First-principles data

With PBE+D3(BJ), we obtain for 2H-silicon carbide [P6₃mc] (wurtzite starting geometry) (remark: doubtful: it includes the strain energy of another functional's geometry) a relative energy E_rel (reference: R3m structure) of 3.84 meV atom⁻¹.